First-principles data

When a W interstitial (W_i) in 4H-SiC in P63mc (4H crystal, uncharged defect) is calculated with DFT-PBEsol (remark: from a small supercell, whose images affect the defect strongly), the shortest W–C distance around W (×3) is 2.18 Å, the shortest W–Si distance around W (×3) is 2.23 Å, the distance from W to each of its 4th through 6th closest C neighbors is 2.31 Å and the distance from W to each of its 4th through 6th closest Si neighbors is 2.46 Å.